binary-encounter-Bethe (BEB) theory on Hartree-Fock orbitals with an ωB97M-V threshold predicts that gaseous GeMe3(CF3) (name: trimethyl(trifluoromethyl)germane) (remark: not checked against measurements; its ionization threshold is unsure) has a total cross section for ionization by electron impact at 12 eV of 0.124 Å² and a total cross section for ionization by electron impact at 15 eV of 0.955 Å².